Simulation summary

According to r2SCAN, the (111) face of cubic Ga6FeY2 (Fm-3m) (d_slab = 9.9 Å) has a specific surface energy of 1.1 J m⁻².